First-principles data

* bare m-ZrO2(-111) surface, surface Zr atom (bonded to 6 O and H; 1.3 Å below the adsorbate-free surface's top heavy atom) beside intact adsorbed HfCp(NMe2)3, surface coverage 0.75 nm⁻²: r2SCAN ΔSCF on r2SCAN+rVV10 geometries (remark: its lab check passed, but had no case like this; its calibration, in a metal, may not carry over; less sure, as electrons probably drifted into a level that the hole pulls down; less sure for a transition metal in a compound) core-level Zr 3d5/2 binding energy (from the vacuum level of the adsorbate-free surface, calibrated to one measured line) 186.89 eV